Calculated properties

compound, space group, method, second-order elastic constant C11 [GPa], second-order elastic constant C12 [GPa], second-order elastic constant C13 [GPa], second-order elastic constant C22 [GPa], second-order elastic constant C23 [GPa], second-order elastic constant C33 [GPa]
Sc2ZrTiN4, "P2/m, monoclinic", r²SCAN, 487, 119, 125, 484, 125, 476